DFT results

RPBE ΔSCF on r2SCAN+rVV10 geometries predicts that a Cu atom (in C5H7CuO2; bonded to 2 O, and to 2 W of the surface) of the adsorbed product of the step Cu(acac)2 → Cu(acac)* + acac* on bare W(110) slab (surface coverage 0.88 nm⁻²) (remark: not checked against measurements; the product may have lower forms; less sure for a transition metal in a compound) has a core-level Cu 2p3/2 binding-energy shift (relative to Cu bonded to 2 O and 2 C in gaseous Cu(hfac)(vtms), after adding the adsorbate-free surface's work function) of -2.39 eV.
r2SCAN ΔSCF on r2SCAN+rVV10 geometries gives a surface Cu atom (bonded to O, and to N of the adsorbate; 0.3 Å below the adsorbate-free surface's top heavy atom) beside intact adsorbed SiMe3(NMe2) on bare Cu2O(111) (coverage 0.81 per nm²) (remark: its lab check passed, but had no case like this; another termination may be more stable; the surface is metastable, as it has a lower form; less sure for a transition metal in a compound) a Cu 2p3/2 binding energy shift relative to the substrate peak of 0.34 eV, a Cu 2p3/2 initial-state shift vs. the substrate line of -0.20 eV and a screening component of the substrate-referenced copper 2p3/2 binding-energy shift of 0.54 eV.